Calculated properties

TaWMo2(110) in P4/mmm, No. 123 (film thickness 9.0 Å) was studied in PBEsol, where its calculated band gap equals 0.0 eV. Within HSE06, Pd2AsTe in P-6m2, No. 187 is found to have a calculated band gap of 0.0 eV. Within r2SCAN, BeCN2(100) in I-4m2, No. 119 (film thickness 14.8 Å) is found to have a calculated band gap of 4.3 eV. The (101) surface of Rh5Pd in P4/mmm (10.4 Å film) was studied in HSE06, where its calculated band gap equals 0.0 eV. Ga2BN3(100) in Imm2, No. 44 (film thickness 8.8 Å) was studied in HSE06, where its calculated band gap equals 3.2 eV. Y2Nb2C3(110) in C2/m, No. 12 (film thickness 9.7 Å) was studied in optB86b-vdW, where its calculated band gap equals 0.0 eV. Within HSE06, ordered K1.5Rb0.5CdCl2Br2 in Amm2, No. 38 is found to have a calculated band gap of 4.1 eV. SrIrIn2Ga2(001) in Pmma, No. 51 (film thickness 7.3 Å) was studied in HSE06, where its calculated band gap equals 0.0 eV. Within LDA, WRu5Al4 in P4/mmm, No. 123 is found to have a calculated band gap of 0.0 eV. AlSe in Cm, No. 8 was studied in B1WC, where its calculated band gap equals 1.9 eV. Within rMS-RPBEl, ordered Cd0.25Zn0.75Se0.5Te0.5(11-20) in P3m1, No. 156 (film thickness 4.2 Å) is found to have a calculated band gap of 2.8 eV. KIrS2(11-20) in R-3m, No. 166 (film thickness 7.4 Å) was studied in HSE06, where its calculated band gap equals 1.4 eV. Within LDA, Fe2Zr3Si4(010) in C2/m, No. 12 (film thickness 3.9 Å) is found to have a calculated band gap of 0.0 eV. Within HSE06, Rh2CoCu2Al5 in Amm2, No. 38 is found to have a calculated band gap of 0.0 eV. Within HISS, YFe4Si2(100) in P42/mnm, No. 136 (film thickness 7.0 Å) is found to have a calculated band gap of 0.0 eV. Within TASK, Cd2HgSSe2 in P3m1, No. 156 is found to have a calculated band gap of 1.0 eV. Within r2SCAN, ordered AlP0.6As0.4 in Cm, No. 8 is found to have a calculated band gap of 1.8 eV. A film with its surfaces parallel to the (100) planes of BaMgGa3 (≈14 Å thick, Ga → Sn substitution at the outermost Ga sites) was studied in HISS, where its calculated band gap equals 0.0 eV. Within MS2, palmierite-type Ba3Nb2O8 in R-3m, No. 166 is found to have a calculated band gap of 5.0 eV. Ti3Ga in Pmmn, No. 59 was studied in optB88-vdW, where its calculated band gap equals 0.0 eV. Within HSE06, Y2RhGa3(10-10) in P63/mmc, No. 194 (film thickness 9.4 Å) is found to have a calculated band gap of 0.0 eV. RbK2I3(100) in Immm, No. 71 (film thickness 10.0 Å) was studied in r2SCAN, where its calculated band gap equals 4.1 eV. Within HSE06, Ti3VRu8Ni4 in I4/mmm, No. 139 is found to have a calculated band gap of 0.0 eV. The (101) surface of Rh2Pt in I4/mmm (10.5 Å film) was studied in PBEsol+SOC, where its calculated band gap equals 0.0 eV.